Q: What does transition-state theory on HSE06-D3(BJ)//r2SCAN+rVV10 give for Hf(NO3)4 adsorbed on amorphous SiO2 film surface with an areal OH density of 4.1/nm² (1.45 nm² cell) (remark: not checked against measurements; one patch of a glass that a learned potential made; the slab has a lower form)?
A: The E_a(molecular desorption, 250 °C) in the Arrhenius rate law is 1.34 eV, the log10(k_des/s⁻¹) for molecular desorption at 150 °C is 4.7, the log10(k_des/s⁻¹) for molecular desorption at 250 °C is 7.8, the log10(k_des/s⁻¹) for molecular desorption at 350 °C is 9.8 and the log10(k_des/s⁻¹) for molecular desorption at 450 °C is 11.3.

Q: What does rev-vdW-DF2//r2SCAN+rVV10 give for AlMe2Cl adsorbed on bare β-Ga2O3(010) (coverage 0.73 per nm², reacted: split into AlCH3Cl (on Ga and O) and CH3 (on Ga), 1 Al-C bond opened) (remark: not checked against measurements; counts from the monomer, though the vapour can be largely dimers; the surface is metastable, as it has a lower form; other products may be lower)?
A: The energy of reactive adsorption from the gas phase, negative for exothermic adsorption is -4.68 eV.

Task: estimate the r2SCAN+rVV10 result for a Cl atom (bonded to Si) of intact adsorbed SiH2Cl2 on a-Si3N4 with 4.3 NH2/nm² and 4.3 NH/nm² (coverage 0.86 per nm²) (remark: one small patch, and a learned potential made the glass; the surface is metastable, as it has a lower form).
Answer: chlorine–silicon bond length 2.09 angstrom and height above the topmost non-hydrogen atom of the adsorbate-free surface 1.4 angstrom

Q: What does a mean-field microkinetic model on optB88-vdW//rev-vdW-DF2 (worse than guessing on published processes) give for the thermal ALD process for RuAl with RuCl4 as the first precursor and AlH(CH3)2 as the second reactant on Al-terminated RuAl(100) (doses: 10 Pa for 2 s then 100 Pa for 10 s, with 5 s purges) (remark: this model missed its lab check; growth from the precursor alone may be false; unlimited, CVD-like growth from an endless supply of gas, off the film's composition; the amount may depend on the film's assumed reach; the co-reactant alone keeps depositing its own metal)?
A: The net areal density of Al atoms added per cycle at 400 °C is 230 atoms/nm² and the net areal density of Ru atoms added per cycle at 400 °C is 16 atoms/nm².

Task: estimate the DD-PBE0 on HSE06 geometries result for Cu on Zn's site next to N on O's site in wurtzite ZnO (space group P63mc) (charge +2, spin 1, about Cs symmetry, nucleus: N with 1 O at 1.36 Å, 1 Cu at 1.87 Å and 1 Zn at 2.13 Å, part of the defect and with the most spin).
Answer: isotropic part of the nitrogen-14 hyperfine tensor 31.8 MHz, dipolar hyperfine coupling T of ¹⁴N (A∥ = A_iso + 2T) 16.0 MHz, ¹⁴N NQCC 4.02 MHz and N↑ − N↓ in the atom's Voronoi cell 0.997 electrons

Task: estimate the r2SCAN on r2SCAN+rVV10 geometries result for a C atom (in C8H22MoN4; bonded to 2 H and N, and to 3 W of the surface; one of 2 alike) of reacted Mo(NMe2)4 (split into C8H22MoN4 (on W) and 2 × H (on W)) on clean W(110) surface (coverage 0.88 per nm²) (remark: other products may be lower).
Answer: ground-state Bader charge of C -0.11 e, QTAIM charge of C in the presence of the core hole, including the hole's charge -0.90 e, Bader electrons gained by the adsorbate upon core-hole creation (overestimates the charge transfer) 0.78 and initial-state ΔBE(C 1s) range across like atoms (max − min) 0.31 eV

Q: What does r2SCAN-D4//ωB97X-D3(BJ) give for the gas-phase dissociative electron attachment e⁻ + NbEtF4 → NbF4⁻ + C2H5 (remark: not checked against measurements)?
A: The minimum energy thermochemically required for the reaction at 0 K is 0.87 eV.

Q: What does optB88-vdW//rev-vdW-DF2 give for Al(C2H5)3I adsorbed on Al-terminated Al3Ti(110) (remark: the same calculation in rev-vdW-DF2 missed its lab check)?
A: The formation energy relative to Al(s), CH4(g), HI(g) and H2(g) is 1.56 eV.

Q: What does rev-vdW-DF2 give for an ordered monolayer of the phosphonic acid C10H6F17O3P (R-PO(OH)2 → RPO3* + H2, R = 1H,1H,2H,2H-perfluorodecyl) on uncoated TiN(100) substrate (3.2 molecules per nm², 2 per cell) (remark: not checked against measurements)?
A: The reaction energy per molecule relative to the uncoated surface and gas-phase molecules (negative = favorable) is -3.74 eV, the energy change per unit area on reaction of the gas with the uncoated surface (negative if energy is released) is -12.0 eV/nm² and the substrate workfunction (WF) before SAM deposition is 3.18 eV.

Q: What does transition-state theory on ωB97M-V//PBE0-D3(BJ) give for the gas-phase reaction V(NEt2)4 → V(NHEt)(NEt2)3 + C2H4 (remark: not checked against measurements)?
A: The lg(k∞/s⁻¹) at T = 200 °C is -16.7, the lg(k∞/s⁻¹) at T = 300 °C is -11.5 and the lg(k∞/s⁻¹) at T = 400 °C is -7.8.

Task: estimate the B2GP-PLYP-D3(BJ)//ωB97X-D3(BJ) result for the gas-phase dissociative ionization e⁻ + AsH2(OSiMe3) → AsH2 + OSiMe3⁺ (rearranged) + 2 e⁻ (remark: not checked against measurements).
Answer: minimum energy thermochemically required for the reaction at 0 K 9.40 eV

Task: estimate the DFT-HSE06 result for F_i–F_O in monoclinic HfO2 (charge +1, spin 1/2, on the O site with 3 Hf at a mean 2.08 Å, about C1 symmetry, nucleus: Hf with 7 O at 2.04 to 2.24 Å, 4.24 Å from the atom with the most spin) (remark: a lower, rearranged state exists; the isotropic part lacks core polarization).
Answer: smallest-magnitude principal value of the ¹⁷⁷Hf hyperfine tensor 8.53 MHz, principal component of A(¹⁷⁷Hf) with the second-largest magnitude 8.63 MHz and largest-magnitude principal value of the ¹⁷⁷Hf hyperfine tensor 16.7 MHz